Computed values

SCAN predicts that Si4As7N (space group R3) (remark: doubtful: it includes the strain energy of another functional's geometry) has a ΔH_mix relative to SiN2 (Pa-3) and SiAs2 (Pa-3) of 172.5 meV atom⁻¹.